- Li3GaGe2 (Cmcm, orthorhombic): r2SCAN+rVV10 mean atomic volume 16.3 Å^3/atom
- Ni5Ti3O12 (R3, rhombohedral), double counting: following, bands: r2scan, kelvin: 600, wavelength: 633: r2SCAN+DMFT at 600 K with no U on the anions, paramagnetic, at long wavelengths static electronic refractive index (DFT+DMFT) 2.62
- LiPdH2 (R-3m, rhombohedral): DFT (r2SCAN) E_f -0.28 eV/atom
- K3TeSe2Cl (Amm2, orthorhombic), (111) surface plane: r2SCAN+rVV10 surface energy σ 0.29 J/m2
- Ca2BeSiF2 (P63/mmc): hybrid DFT (HSE06) theoretical band gap Eg 0.99 eV
- K4NaBa (P4mm, tetragonal), start: r²SCAN: G0W0 from r2SCAN τe at 2 eV (G₀W₀) 2.1 fs, inelastic mean free path (IMFP) of 2 eV electrons from G₀W₀ 0.6 nm, quasihole lifetime at 2 eV from one-shot GW 1.1 fs, inelastic mean free path (IMFP) of 2 eV holes from G₀W₀ 0.5 nm, inelastic mean free path (IMFP) of 5 eV electrons from G₀W₀ 0.1 nm
- La3Sc2Al3O12 (Ia-3d, cubic): hybrid DFT (HSE06) theoretical smallest valence-to-conduction band separation at the same k-point 5.36 eV, theoretical Eg (with SOC) 5.34 eV, volumetric mass density 5.05 g/cm3, energy relative to competing phases 9 meV atom⁻¹
- LiB4 (Immm, orthorhombic): DFT (r2SCAN) volumetric mass density 2.37 g/cm3, energy relative to competing phases 549 meV atom⁻¹, cohesive energy per atom 4.95 eV/atom, total density of states (TDOS) at EF 0.19 per eV per atom